Simulation summary

With DFT-PBE, we obtain for ZrGe3O8 in C222 a conduction-band effective mass of 0.38 m_0.
With DFT-r2SCAN, we obtain for AgAlO2 in R3m (at 1.5 GPa) a conduction-band effective mass of 0.35 m_0.
With DFT-r2SCAN, we obtain for A-gadolinia (remark: doubtful) a conduction-band effective mass of 0.74 m_0.
Calculations on Rb5AgTe3 in P-62m with DFT-PBEsol yield a conduction-band effective mass of 0.24 m_0.
Calculations on InGa2P2As in P3m1 (at a pressure of 6 GPa) with DFT-r2SCAN yield a conduction-band effective mass of 0.21 m_0.
Calculations on MgCd2SnO4 in Amm2 (under uniaxial strain of -1% in the [010] direction) with optB86b-vdW yield a conduction-band effective mass of 0.34 m_0.
Calculations on tetragonal strontium magnesium tungstate ((001) in-plane biaxial strain of -1%) with DFT-PBEsol yield a conduction-band effective mass of 1.20 m_0.
Calculations on BaCaTi2O6 in P4mm (+3% biaxial strain in the (001) plane, other dimensions held) with DFT-PBE (remark: doubtful) yield a conduction-band effective mass of 0.79 m_0.